## beta-Ga2O3 in C2/m, Mn on Ga's site, on the 4i site with 6 O neighbours at a mean 2.00 Å
DD-RSH-CAM results
remark: this charge state isn't settled
distance between Mn and its nearest neighbor O in the 0 charge state: 1.89 Å
displacement of Mn from the lattice site in charge state 0: 0.02 Å
distance between Mn and its nearest neighbor O in the -1 charge state: 2.07 Å
displacement of Mn from the lattice site in charge state -1: 0.04 Å